First-principles data

Calculations on the vacancy–Sn complex (V_O–Sn_Hf) in monoclinic hafnia (P21/c) (charge -2, on the O site with 3 Hf at 2.04 to 2.14 Å, atom: Hf with 6 O at 2.05 to 2.27 Å, 2.0 Å from the defect) with HSE06 ΔSCF on r²SCAN geometries (remark: such values missed their lab check, which had only other elements; the frozen core may make Hf's shifts 10 to 20% too large) yield a core-level Hf 4f binding-energy shift (relative to the perfect crystal) of -0.86 eV. Calculations on a Hf atom (bonded to 5 O at 1.96 to 2.32 Å and 1 N at 2.31 Å; bonded to the added N; 0.5 Å into the amorphous HfO2 from the interface) at an O vacancy with added N (charge +2; spin moment 1 μB; 0.6 Å into the amorphous HfO2 from the interface) in a stack of HfO2 on InGaZn4O7 (both amorphous) with PBEsol ΔSCF on HSE06 geometries (remark: atoms' shifts narrowly missed their lab check; one small model of the interface; the mean of any spin-split line; includes a wider rearrangement of the stack; the frozen core made Hf's shifts 21% too large in test molecules) yield a core-level Hf 4f binding-energy shift (relative to the same atom without the defect) of -0.15 eV.